r²SCAN predicts that In2GaAlO6 in R3 has a hole eff. mass (directional harmonic avg.) of 1.950 m0.
GGA-PBEsol predicts that SnGeSc2Sb2S8 in C222, no. 21 (+4.5% biaxial strain in the (001) plane, other dimensions held) has a hole eff. mass (directional harmonic avg.) of 0.115 m0, a strain energy Es of 34.35 meV/atom and an average in-plane stress (tensile positive) of 5.104 GPa.
r²SCAN gives Sr3HfTi2O9 in P4/mmm, no. 123 a hole eff. mass (directional harmonic avg.) of 1.417 m0.
GGA-PBE gives ZnSiO3 in C2/m, no. 12 (+1% uniaxial strain along [010]) (remark: doubtful) a hole eff. mass (directional harmonic avg.) of 1.126 m0.
GGA-PBE predicts that ordered AlSe0.25S0.75 in Pm, no. 6 has a hole eff. mass (directional harmonic avg.) of 0.883 m0.
GGA-PBEsol predicts that Cd3Be3SSe5 in P3m1, no. 156 has a hole eff. mass (directional harmonic avg.) of 0.426 m0, a Hill shear modulus of 23.41 GPa, an isotropic Young's modulus in the Voigt–Reuss–Hill (VRH) scheme of 62.32 GPa, a single-crystal elastic constant C11 of 86.40 GPa and a single-crystal elastic constant C12 of 41.33 GPa.
GGA-PBE predicts that half-Heusler HfPtGe has a hole eff. mass (directional harmonic avg.) of 0.295 m0, a Hill shear modulus of 60.99 GPa, an isotropic Young's modulus in the Voigt–Reuss–Hill (VRH) scheme of 161.2 GPa, a single-crystal elastic constant C11 of 207.1 GPa and a single-crystal elastic constant C12 of 121.8 GPa.
LDA gives MoSeTe in P-6m2 a hole eff. mass (directional harmonic avg.) of 0.770 m0.
GGA-PBE predicts that Na6O2BrI in P4/mmm, no. 123 (+1% biaxial strain in the (100) plane, other dimensions held) has a hole eff. mass (directional harmonic avg.) of 1.399 m0, a strain energy Es of 0.850 meV/atom and an average in-plane stress (tensile positive) of 0.702 GPa.
rev-vdW-DF2 predicts that ZnSn3O4 in P4mm has a hole eff. mass (directional harmonic avg.) of 0.910 m0.
PBE+D3(BJ) predicts that Ga5Al3Se8 in P3m1 (+3% biaxial strain in the (0001) plane) has a hole eff. mass (directional harmonic avg.) of 0.205 m0, a strain energy Es of 13.80 meV/atom and an average in-plane stress (tensile positive) of 2.998 GPa.
GGA-PBEsol gives GaAl3N4 in Cc (remark: doubtful) a hole eff. mass (directional harmonic avg.) of 0.588 m0.
GFN1-xTB (tight binding) gives a sheet of ZrSSe (+3% biaxial strain in its plane) a hole eff. mass (directional harmonic avg.) of 0.557 m0, a strain energy Es of 14.70 meV/atom and an average in-plane stress σ2D (+ tensile, − compressive) of 1.752 N/m.
GGA-PBEsol gives GeHf2O6 in C222, no. 21 (remark: doubtful) a hole eff. mass (directional harmonic avg.) of 2.748 m0.
rSCAN predicts that K2TaSbO6 in P4/mmm, no. 123 (+2% uniaxial strain along [110]) (remark: doubtful) has a hole eff. mass (directional harmonic avg.) of 1.227 m0.
GGA-PBE predicts that MgSbF5 in P2_1/c, no. 14 (+0.8% biaxial strain in the (010) plane) (remark: doubtful) has a hole eff. mass (directional harmonic avg.) of 3.140 m0.
GGA-PBE predicts that Na4AgCl5 in Immm, no. 71 (-0.5% uniaxial strain along [010]) (remark: doubtful) has a hole eff. mass (directional harmonic avg.) of 1.579 m0.
LDA (VWN) gives Pb2Bi2Se5 in P-3m1 (remark: doubtful: the gap is so narrow that the bands may be inverted) a hole eff. mass (directional harmonic avg.) of 0.174 m0.
GGA-PBE predicts that LiAgNb2O6 in R3, no. 146 (+3.6% biaxial strain in the (0001) plane, other dimensions held) (remark: doubtful) has a hole eff. mass (directional harmonic avg.) of 3.102 m0.
LAK predicts that W2MoO9 in Cmmm, no. 65 has a hole eff. mass (directional harmonic avg.) of 1.852 m0.
GGA-PBE gives MgCdW2O8 in P2, no. 3 (+3.6% uniaxial strain along [001]) (remark: doubtful) a hole eff. mass (directional harmonic avg.) of 1.950 m0.
r2SCAN+D3(BJ) gives AlF3 in Pm-3m, no. 221 (+2% biaxial strain in the (001) plane) (remark: doubtful) a hole eff. mass (directional harmonic avg.) of 2.383 m0.
PBE+D3 gives MgCdZn2O4 in Pm, no. 6 (+2% uniaxial strain along [001]) a hole eff. mass (directional harmonic avg.) of 0.528 m0.
BLYP predicts that HfO2 in P42/nmc (at 8 GPa) has a hole eff. mass (directional harmonic avg.) of 1.201 m0.